Calculated properties

- a bilayer of GaSe-type GaInSe2 (Se-In-Ga-Se from the bottom) on ZrSe2 in AbC AbbA stacking, sites lettered from the bottom, anions in capitals, strained to a common lattice: HSE06-D3(BJ) on r²SCAN+rVV10 geometries (remark: not checked against measurements) potential step (top vacuum minus bottom vacuum) 312.7 mV
- bare Al(111), C atom (in C5H5; bonded to H and 2 C; one of 4 alike) of the adsorbed product of the step CoCp2 → Co(C5H5)* + C5H5*, coverage 0.91 per nm²: r²SCAN+rVV10 (remark: the product may have lower forms) length of the C–H bond 1.08 Å, shortest C–C bond length 1.40 Å, longest C-C bond distance 1.43 Å, z − z(top heavy atom of the adsorbate-free surface) 2.8 Å
- reaction Mo5Si3(s) + MoCl4(g) → 2 Mo3Si(s) + SiCl4(g): optB88-vdW//rev-vdW-DF2 (remark: this method missed its lab check, putting depositions too far uphill) ZPE-uncorrected reaction energy (electronic energies only) -1.85 eV, free energy change of the reaction at 200 °C, 1 bar of each gas -1.61 eV, free energy change of the reaction at 300 °C, 1 bar of each gas -1.56 eV, free energy change of the reaction at 400 °C, 1 bar of each gas -1.51 eV
- gaseous RhH3, name: rhodium trihydride: binary-encounter-Bethe (BEB) theory on Hartree-Fock orbitals with an ωB97M-V threshold (remark: not checked against measurements) ionization rate constant K_iz for Maxwellian electrons at T_e = 2 eV 3e-16 m³/s, ionization rate constant K_iz for Maxwellian electrons at T_e = 3 eV 2.2e-15 m³/s
- rutile GeO₂, Ru(Ge) defect, charge 0, spin 1, about D2h symmetry, nucleus: Ge with 6 O at 1.86 to 1.92 Å, 2.91 Å from the atom with the most spin, mean of 2 alike: r²SCAN on HSE06 geometries (remark: the isotropic part lacks core polarization) ⁷³Ge Fermi contact hyperfine interaction 4.70 MHz, ⁷³Ge dipolar hyperfine constant T (A∥ = a_iso + 2T) 0.09 MHz
- clean Rh(111) single-crystal surface, ordered monolayer of the phosphonic acid C8H19O3P (R-PO(OH)2 → RPO3H* + ½ H2, R = octyl), coverage 3.22 molecules nm⁻², 1 per surface cell: optB88-vdW on rev-vdW-DF2 geometries (remark: this kind of calculation missed its lab check; such changes were mostly too negative; noisy by about 0.05 eV) ΔΦ -1.40 eV
- Pb₂ZrTiO₆ (space group #160), Cd(Ti) defect: DD-RSH-CAM (remark: this charge state isn't settled) nearest-neighbor Cd-O distance (charge state +2) 2.13 Å, Cd dopant offset from the lattice site at q = +2 0.12 Å, nearest-neighbor Cd-O distance (charge state -2) 2.15 Å, Cd dopant offset from the lattice site at q = -2 0.05 Å
- mono-H-terminated Ge(100)-(2×1) (one H bonded to each dimer atom) following adsorption of 0.8 HF per nm², lateral cell area of 1.28 nm²: r²SCAN+rVV10 (remark: a rebuilt layer, which a real surface needn't reach; this method missed its lab check on level shifts) vacuum level offset between the modified and unmodified surfaces (modified minus unmodified), referenced to the bulk-like region of the slab 0.29 eV
- cubic diamond (C), Li(C) defect, spin magnetic moments of 2 and 1 μB in charge states -1 and -2, respectively: HISS (remark: such values missed their lab check) vertical emission energy for radiative capture of an electron by the defect in charge state -1 2.13 eV, vertical optical transition energy for electron ionization at q = -2 2.54 eV, classical (Franck-Condon) emission energy for radiative hole capture at charge -2 3.48 eV, vertical excitation energy from the VBM to the defect level, initial charge state -1 3.88 eV
- zinc-blende GaAs (space group F-43m), Te on As's site next to a vacancy of Ga, net spin 1 μB at charge -1 and 0 μB at charge -2: HSE06 + one-dimensional multiphonon theory (remark: from an extrapolated curve; other routes probably dominate; such values missed their lab check badly, and real capture can be far faster) direct multiphonon-emission cross section for conduction-band electron capture at 300 K, q = -1 1.8e-20 cm², direct multiphonon-emission cross section for conduction-band electron capture at 150 K, q = -1 4.2e-23 cm², direct multiphonon-emission cross section for conduction-band electron capture at 450 K, q = -1 2.3e-19 cm², direct multiphonon electron capture coefficient at 300 K for the defect in charge state -1 8.4e-13 cm³/s, apparent activation energy for thermally activated electron capture, from σ_n(T) near 300 K, capture at charge -1 0.19 eV
- polar orthorhombic (Pca21) Hf₀.₅Zr₀.₅O₂ with Er on 6.25% of the cation sites and compensating vacancies on 1.56% of the O sites, ε_xx = ε_yy = -2% referred to the polar phase's (111) plane, this phase's own lowest-energy orientation, one SQS realization, Hf₁₅Zr₁₅Er₂O₆₃: r²SCAN+rVV10 effective coordination number around Er 6.4, average length of bonds to Er 2.232 Å, effective coordination number around Hf 6.7, average length of bonds to Hf 2.117 Å, effective coordination number around Zr 6.6, average length of bonds to Zr 2.129 Å
- reaction Ir(cod)(Cp)* → Ir(cyclo[CCH2CH2CHCHCH2CH2CH])(Cp)* + H* on Ir(111) precovered with 5.6 NH per nm², 1.61 nm² cell, cod: 1,5-cyclooctadiene: rev-vdW-DF2 (remark: the layer has a lower arrangement that the search missed; the layer rearranges into a higher form than its reference, and a lower one may exist; the search may have missed a lower arrangement of the layer) TS C···H distance (bond cleavage) 1.70 Å, magnitude of the TS imaginary frequency with the slab atoms held fixed 667 1/cm, transition-state net Bader charge of the adsorbate -0.03 e, change in forward activation energy on including zero-point energy -0.20 eV